Computed values

HSE06 on r²SCAN geometries run on reduced-density amorphous InGaZnO4 (ρ = 5.24 g cm⁻³), O atom (bonded to 2 In and 2 Zn; 2.96 Å from the defect) at an O vacancy holding two H (charge 0; as two H on metals; the missing O was bonded to 1 In, 1 Ga and 1 Zn; nearest metals Ga at 1.7 Å, Zn at 2.0 Å, In at 2.6 Å, Zn at 3.0 Å and In at 3.6 Å) (remark: such values missed their lab check; a learned potential made the glass; includes a lasting rearrangement of the glass) finished: C_Q (e²qQ/h) of ¹⁷O = 3.57 MHz
r²SCAN molecular dynamics run on amorphous HfO2 with 6.7 OH per nm², recoil ejection of OH from the surface, kick along the outward normal to the group OH as a whole, which has 2 O-Hf bonds to the surface and whose O lies 1.41 Å below the highest atom, 1.19 nm² cell at 0 K, one trajectory after a recoil of 8.147 eV (remark: a learned potential made the glass) finished: attractive force drawing OH back to the surface after 5.73 fs = 3.37 eV/Å, attractive force drawing OH back to the surface after 12.15 fs = 3.26 eV/Å, attractive force drawing OH back to the surface after 18.32 fs = 2.36 eV/Å, attractive force drawing OH back to the surface after 26.68 fs = 1.82 eV/Å, attractive force drawing OH back to the surface after 37.16 fs = 1.23 eV/Å, attractive force drawing OH back to the surface after 47.66 fs = 0.47 eV/Å